Computed values

At the r²SCAN level, tetragonal MgPd$_{4}$Pt$_{4}$ (space group I4/mmm) shows an imaginary part of the interband dielectric function at 3 eV of 11 and an imaginary part of the interband dielectric function at 5 eV of 4.6.
At the r²SCAN level, orthorhombic W$_{2}$Ru$_{5}$Ir (space group Amm2) shows an imaginary part of the interband dielectric function at 3 eV of 41 and an imaginary part of the interband dielectric function at 5 eV of 13.